{"compound": "baddeleyite-type hafnium oxide", "system": "interstitial hydrogen (H_i), net spin 0 μB at charge +1 and 1 μB at charge 0, in a metastable form at charge 0", "method": "hybrid DFT (HSE06)", "remark": "one charge is never the lowest (negative U); such energies were too low in their lab check", "vertical photoionization energy (electron release from charge 0) [eV]": 1.26}